Simulation summary

Sc3S2 (R-3m) by HSE06 → bulk modulus 91 GPa
TiNb3 (Fm-3m, No. 225) by LDA → bulk modulus 170 GPa
Ba4P2ClBr (P2/m) by PBEsol → bulk modulus 30 GPa
LiCu6In (P-6m2, No. 187) by HSE06 → bulk modulus 95 GPa
Y2ZnAl (Amm2, No. 38) by PBEsol → bulk modulus 63 GPa
CaY2InC (P4/mmm, No. 123) by PBEsol → bulk modulus 68 GPa
Ta2CO (P4/mmm, No. 123) by MACE-MPA-0 (machine-learned potential) → bulk modulus 408 GPa
ScNbMoGa (P4mm) by PET-OMat-S (machine-learned potential) → bulk modulus 118 GPa